First-principles data

- NiB in Cmcm, Co substituting for Ni, 1 in 12: r2SCAN meta-GGA DOS within ~0.4 eV of E_F 0.297 states/eV per atom
- Sn2Si3C2Ge3 in R3m, (11-20) surface, 7.4 Å film: r2SCAN meta-GGA E_vac − E_F 4.52 eV
- TiO in P-62m, (10-10) surface, 11.4 Å film: DFT-LDA DOS within ~0.2 eV of E_F 0.581 states/eV per atom
- gamma-TiCu: r2SCAN meta-GGA DOS within ~0.2 eV of E_F 0.582 states/eV per atom, average Fermi velocity 3.924 10⁵ m/s
- TiCrV2O8 in C2/m, No. 12: DFT-LDA (remark: doubtful) volume 11.0 Å³/atom
- GaN, (11-20) face, 8.0 Å thick film: DFT (PBEsol) electron affinity (EA) 4.17 eV [lab value: GaN (P63mc): electron affinity = 4.06 eV (approximate)]
- WSTe in P-3m1: PW91 (remark: doubtful: it includes the strain energy of another functional's geometry) formation enthalpy -0.39 eV atom⁻¹
- In2AlAs3 in I-4m2, No. 119: HSEsol theoretical band-gap energy 0.98 eV